DFT results

compound  symmetry  method  result
Sr2Al3Ge4  Cmce  r2SCAN  states at the Fermi level per eV per atom of its element (Sr 4d) 0.20; states at the Fermi level per eV per atom of its element (Al 3p) 0.087; states at the Fermi level per eV per atom of its element (Ge 4s) 0.035; states at the Fermi level per eV per atom of its element (Ge 4p) 0.47
orthorhombic Mg₁₄ZrGa  Amm2  r2SCAN  states at the Fermi level per eV per atom of its element (Zr 4d) 1.66; states at the Fermi level per eV per atom of its element (Ga 4s) 0.072; states at the Fermi level per eV per atom of its element (Ga 4p) 0.31
Sc3GaO  P63/mmc  r2SCAN  states at the Fermi level per eV per atom of its element (Sc 3d) 0.84; states at the Fermi level per eV per atom of its element (Ga 4s) 0.017; states at the Fermi level per eV per atom of its element (Ga 4p) 0.12; states at the Fermi level per eV per atom of its element (O 2p) 0.052
tetragonal La₂MnIr₃Si₄  P4̄m2  r2SCAN  states at the Fermi level per eV per atom of its element (La 5d) 0.67; states at the Fermi level per eV per atom of its element (La 4f) 0.088; states at the Fermi level per eV per atom of its element (Mn 3d) 0.52; states at the Fermi level per eV per atom of its element (Ir 5d) 0.50; states at the Fermi level per eV per atom of its element (Si 3p) 0.39